We ran r2SCAN on HSE06 geometries on a Mg-on-Hf substitution complexed with a Sn-on-Hf substitution in monoclinic hafnium(IV) oxide (charge -1, spin 1/2, about C1 symmetry, nucleus: O with 2 Hf at 1.98 to 2.01 Å and 1 Mg at 2.13 Å, 2.73 Å from the atom with the most spin) (remark: this charge is never the stable one; in a test radical the isotropic part was over 25% off the all-electron value) and found that its ¹⁷O isotropic hyperfine coupling constant is -8.92 MHz and its ¹⁷O anisotropic HFCC A_aniso (A∥ = A_iso + 2A_aniso) is -9.41 MHz. We ran DD-PBE0 on HSE06 geometries on a Zn-on-Al substitution complexed with H at an interstitial site in corundum (aluminum(III) oxide) (charge -1, spin 1/2, about C3 symmetry, nucleus: O with 4 Al at 1.88 to 1.99 Å and 1 H at 2.04 Å, 2.04 Å from the atom with the most spin, mean of 3 alike) (remark: this charge is never the stable one) and found that its ¹⁷O isotropic hyperfine coupling constant is -38.7 MHz, its ¹⁷O anisotropic HFCC A_aniso (A∥ = A_iso + 2A_aniso) is -9.15 MHz, its CQ(¹⁷O) is 2.28 MHz and its integrated spin magnetization in the atom's Voronoi volume is 0.049 electrons.